First-principles data

According to rVV10, monoclinic SiSH2 (space group Cm, No. 8) (remark: doubtful) has a c lattice constant of 7.560 Å.
According to GGA-PBEsol, Ti4Si3GeTe4 (space group I-42m) (remark: doubtful) has a c lattice constant of 17.25 Å.
According to HSE, trigonal Ba3SrNb2O9 (space group P-3m1, No. 164) (biaxially strained by -3% in the (10-10) plane) has a c lattice constant of 7.461 Å, a crystallographic density D_x of 6.099 g/cm3, an average distance from each atom to its closest neighbor of 2.149 Å, a shortest O nearest-neighbour distance of 1.872 Å, a longest O–X distance (X = first-shell neighbor) of 2.146 Å and an ε_⊥ (normal to the (10-10) plane) of 2.350 %.
At the GGA-PBEsol level, CsAuZrF6 (space group C2) (remark: doubtful) shows a c lattice constant of 5.953 Å.